Mg adatom on free-standing 1T-phase PtSe2 monolayer with a single Pt monovacancy, where the adatom comes to rest after approaching the upper face; r2SCAN+rVV10 (remark: this method missed its lab check); height above the sheet's mid-plane 2.74 Å
adsorbate-free Co (0001) facet, Al atom (in CH3Al; bonded to C, and to 3 Co of the surface) of reacted AlHMe2 (split into CH3Al (on Co), H (on Co) and CH3 (on Co)), surface coverage 1.19 nm⁻²; r2SCAN on r2SCAN+rVV10 geometries (remark: other products may be lower); Bader charge of Al (ground state) 1.74 e; Bader charge of Al (with the core hole, counting its charge) 0.68 e; adsorbate's gain of Bader electrons with the core hole (which overstates the charge transfer) 1.90
hydroxylated monoclinic HfO2(-111), with 2.3 terminal OH and 2.3 bridging OH per nm², N atom (in C4H12N2Sb; bonded to 2 C and Sb, and to Hf of the surface; one of 2 alike) of the adsorbed product of the step O-H* + Sb(NMe2)3 → O-Sb(NMe2)2* + HNMe2, coverage 0.76 per nm²; HSE06 ΔSCF on r2SCAN+rVV10 geometries (remark: its lab check passed, but had no case like this; the product may have lower forms; less sure, as electrons probably drifted into a level that the hole pulls down); core-level N 1s binding energy (from the vacuum level of the adsorbate-free surface, calibrated to one measured line) 403.91 eV
reactant complex of the gas-phase oxidative addition Rh(EtCp)(CO) + SiH2Cl2 → Rh(SiH2Cl)(EtCp)Cl(CO), spin-zero state; PBE0-D3(BJ)//ωB97X-D3(BJ) (remark: not checked against measurements); enthalpy at 298 K relative to the separated reactants -73.8 kJ/mol
aqueous HF + H3O⁺ etch step on an oxidized Nb nitride surface (cluster NbO(OH)2-NHNbO(OH)2, Nb-N bond broken), extra explicit H2O: 3, etchant: 1 mol/L, preassociated, pathway: metal binds incoming ligand first; r2SCAN-D4/SMD//B3LYP-D4 (remark: this method missed its lab check; includes the metal's uptake of water; the metal may hold too few waters; forms with a further bridge, which can be much lower, were left out); Gibbs energy of the reactant complex relative to the separated reactants (25 °C) -75.6 kJ/mol; Gibbs energy of the first transition state relative to the separated reactants (Nb-F forms and H transfer, 25 °C) -66.7 kJ/mol; Gibbs energy of the second transition state relative to the separated reactants (Nb-N breaks, 25 °C) -89.6 kJ/mol
OH-covered Si(111), one OH per surface Si, after OH→Cl exchange of 7.8 groups per nm², simulation cell with a 1.15 nm² cross-section parallel to the surface; r2SCAN+rVV10 (remark: from a provisional projection); mean Cl-Si ICOHP (added Cl bonded to 1 Si) -7.13 eV; mean Cl-Si bond order ICOBI (added Cl bonded to 1 Si) 0.91
(101)-oriented alpha-cristobalite SiO2 with 4.9 Q3 Si-OH surface sites per nm², band of the O-H stretch of OH bonded to Si (one mode per cell) at the reacting site before the step Ta-O-H* + HfCl4 → Ta-O-HfCl3* + HCl (earlier: TaCl5 binds at O-H and loses Cl as HCl, then H2O replaces the grafted group's Cl with OH, releasing HCl (four times)), cell covering 1.6 square nanometres; DFT (PBEsol) (remark: such values missed their lab check in r2SCAN+rVV10); harmonic wavenumber 3603 cm-1
monoanion [Co(C10H12N2O8)]⁻ in water solution, octahedral, singlet, ligand bound by 2 amine N and 4 carboxyl O; ligand, in any protonation state: ethylenediaminetetraacetate; ωB97M-V/SMD//B3LYP-D4 with no outer waters; lowest Wiberg bond order from Co to the ligand's carboxyl O 0.33; highest Wiberg bond order from Co to the ligand's carboxyl O 0.36; Wiberg bond order from Co to the ligand's amine N 0.41